First-principles data

[RPBE] O2/Ni(100), clean surface, undissociated, 1.04 molecules/nm² (remark: at best metastable, as a reacted form is lower in r2SCAN+rVV10): shortest bond from adsorbate O to surface Ni = 2.12 Å